{"compound": "tetragonal Ir4HgTl3", "space_group": "P4/mmm, tetragonal", "method": "r2SCAN meta-GGA", "mean atomic volume [Å^3/atom]": 17.7}
{"compound": "trigonal HfWSi2C4", "space_group": "P3m1, trigonal", "system": "P3m1 ordered phase, 20% dissimilar pairs", "method": "PET-OMAD-S (machine-learned potential)", "mean atomic volume [Å^3/atom]": 12.2}
{"compound": "orthorhombic Cd4Mg4Se7Te", "space_group": "Pmm2, orthorhombic", "method": "DFT (PBEsol)", "mean atomic volume [Å^3/atom]": 27.9}
{"compound": "hexagonal Sn6PdSe2", "space_group": "P-62m, hexagonal", "method": "HSEsol", "mean atomic volume [Å^3/atom]": 24.4}